First-principles data

An O atom (bonded to 4 In; 2.84 Å from the defect) at an O vacancy holding one H (charge -1; as H on metal; the missing O was bonded to 2 In and 1 Ga; nearest metals In at 1.8 Å, In at 2.2 Å, Ga at 2.9 Å, Ga at 3.2 Å and Ga at 3.2 Å) in In-Ga-O in the amorphous phase (In:Ga at. ratio 2:1) was studied in HSE06 on r²SCAN geometries (remark: such values missed their lab check; a learned potential made the glass; it may ionize in a larger cell; metals trap two of the electrons, and in HSE06 such forms are almost never as stable as charge +1), where its ¹⁷O QCC (C_Q) equals 2.10 MHz.
An O atom (bonded to 1 Ga and 2 Zn at 1.85 to 1.98 Å) in a-InGaZnO (In:Ga:Zn = 1:1:4) (undefected host, quenched structure no. 3) was studied in r2SCAN meta-GGA (remark: such values missed their lab check; a learned potential made the glass; the sign means little, as η is near 1), where its ¹⁷O QCC (C_Q) equals 3.52 MHz and its quadrupolar asymmetry equals 0.90.
An O atom (bonded to 3 In and 1 Ga at 1.94 to 2.29 Å) in a-InGaZnO (In:Ga:Zn = 2:2:1) (undefected host, quenched structure no. 3) was studied in r²SCAN with semicore states (remark: such values missed their lab check; a learned potential made the glass; the sign means little, as η is near 1), where its ¹⁷O QCC (C_Q) equals 1.86 MHz.
Within LAK on r²SCAN geometries, an O atom (bonded to 2 In, 1 Ga and 1 Zn; 2.61 Å from the defect) at an O vacancy holding two H (charge 0; as two H on metals; the missing O was bonded to 3 In and 1 Zn; nearest metals Zn at 1.9 Å, In at 2.2 Å, In at 2.2 Å, In at 2.3 Å and Zn at 3.0 Å) in glassy InGaZnO4 (remark: such values missed their lab check; a learned potential made the glass) is found to have a ¹⁷O QCC (C_Q) of 1.56 MHz.